DFT results

According to r2SCAN+rVV10, a t-Hf0.5Zr0.5O2 (100) slab in vacuum (P42/nmc, 8 cation layers) (indexed on a 3.6 × 3.6 × 5.2 Å cell, Hf and Zr in alternate planes, with 3 × (O replaced by 2 F) on each face per 37 Å² cell) (remark: not checked against measurements; it may have no barrier to the lower form; only metastable) has a ⟨d_bond⟩ in cation layer 1 from the higher-E_vac face of 2.054 Å, a ⟨d_bond⟩ in cation layer 2 from the higher-E_vac face of 2.151 Å, a ⟨d_bond⟩ in cation layer 3 from the higher-E_vac face of 2.144 Å, a ⟨d_bond⟩ in cation layer 4 from the higher-E_vac face of 2.149 Å, a ⟨d_bond⟩ in cation layer 5 from the higher-E_vac face of 2.150 Å and a ⟨d_bond⟩ in cation layer 6 from the higher-E_vac face of 2.132 Å.
At the r2SCAN+rVV10 level, a t-ZrO2 (112) slab in vacuum (P42/nmc, 6 cation layers) (indexed on a 3.6 × 3.6 × 5.2 Å cell, bare, held to its symmetry) (remark: not checked against measurements; keeps its phase only while its symmetry is held) shows an avg. bond length (cation layer no. 1 from the surface, top/bottom avg.) of 2.081 Å, an avg. bond length (cation layer no. 2 from the surface, top/bottom avg.) of 2.174 Å and an avg. bond length (cation layer no. 3 from the surface, top/bottom avg.) of 2.168 Å.
According to r2SCAN+rVV10, a vacuum-separated HfO2 (011) slab containing 8 cation layers and constructed from the monoclinic structure (space group P21/c) (with 3 H2O taken up on each face per 37 Å² cell) (remark: not checked against measurements) has an avg. bond length (cation layer no. 1 from the surface, top/bottom avg.) of 2.123 Å, an avg. bond length (cation layer no. 2 from the surface, top/bottom avg.) of 2.113 Å, an avg. bond length (cation layer no. 3 from the surface, top/bottom avg.) of 2.121 Å and an avg. bond length (cation layer no. 4 from the surface, top/bottom avg.) of 2.120 Å.